At the HSE06 hybrid DFT level, a C-for-Al substitution (C_Al) in alpha-aluminium oxide (charge 0, spin 1/2, about C3 symmetry, nucleus: O with 1 C at 1.40 Å and 3 Al at 1.95 to 2.19 Å, 1.4 Å from the atom with the most spin, mean of 3 alike) shows a ¹⁷O principal hyperfine coupling constant (smallest in magnitude) of -21.1 MHz, a ¹⁷O HFC principal value Aii (second largest in magnitude) of -23.9 MHz, a ¹⁷O principal hyperfine coupling constant (largest in magnitude) of -57.9 MHz and a core-polarization contribution to the ¹⁷O isotropic hyperfine coupling constant of 6.19 MHz.
At the HSE06 hybrid DFT level, interstitial Cu in alpha-quartz SiO2 (space group P3221) (charge 0, spin 1/2, about C2 symmetry, nucleus: O with 2 Si at 1.60 to 1.71 Å, 2.5 Å from the atom with the most spin, mean of 2 alike) (remark: this charge is never the stable one) shows a ¹⁷O principal hyperfine coupling constant (smallest in magnitude) of -100 MHz, a ¹⁷O HFC principal value Aii (second largest in magnitude) of -101 MHz, a ¹⁷O principal hyperfine coupling constant (largest in magnitude) of -173 MHz and a core-polarization contribution to the ¹⁷O isotropic hyperfine coupling constant of 18.5 MHz.
According to HSE06 hybrid DFT, a defect pair of a Mg-for-Hf substitution and the O vacancy (Mg_Hf–V_O) in baddeleyite-type hafnium dioxide (charge -1, spin 1/2, on the O site with 3 Hf at a mean 2.08 Å, about C1 symmetry, nucleus: O with 3 Hf at 2.05 to 2.11 Å, 2.11 Å from the atom with the most spin) has a ¹⁷O principal hyperfine coupling constant (smallest in magnitude) of -3.02 MHz, a ¹⁷O HFC principal value Aii (second largest in magnitude) of -3.63 MHz, a ¹⁷O principal hyperfine coupling constant (largest in magnitude) of -14.0 MHz and a core-polarization contribution to the ¹⁷O isotropic hyperfine coupling constant of 1.40 MHz.
At the HSE06 hybrid DFT level, a N interstitial (N_i) in zincite (zinc(II) oxide) (charge +1, spin 1, about Cs symmetry, nucleus: O with 1 N at 1.25 Å and 2 Zn at 2.11 to 2.13 Å, 1.25 Å from the atom with the most spin) shows a ¹⁷O principal hyperfine coupling constant (smallest in magnitude) of 26.5 MHz, a ¹⁷O HFC principal value Aii (second largest in magnitude) of -40.6 MHz, a ¹⁷O principal hyperfine coupling constant (largest in magnitude) of -68.1 MHz and a core-polarization contribution to the ¹⁷O isotropic hyperfine coupling constant of 43.7 MHz.